First-principles data

NiFeB2 (P2_1/m) by PBEsol -> formation enthalpy -0.40 eV per atom
ordered InAs0.8Sb0.2 (R3m) by PBE -> unit-cell parameter a 4.441 Å, cell length c 54.41 Å
WMoSe3Te (P3m1), S substituting for Se (site 1 of 3), 1 in 12 by PBE0@PBE -> computed largest energy gap near the Fermi level 1.734 eV, computed E_LUMO − E_HOMO 1.734 eV
vysotskite (palladium(II) sulfide) (P4_2/m), As at the S position (AsS), on 1 of 16 sublattice sites by SCAN (remark: doubtful: it includes the strain energy of another functional's geometry) -> substitution energy E_sub 1.16 eV